Within r²SCAN, antiperovskite Sr3SbN (temperature: 300, carriers: holes, doping: 19) is found to have a valence-band deformation potential of 2.8 eV, an electronic contribution to the dielectric constant as entered in AMSET of 8.2, a static dielectric constant used in AMSET of 28.7, an effective polar-mode energy Epo of 30 meV and an input longitudinal modulus for the AMSET calculation of 106 GPa.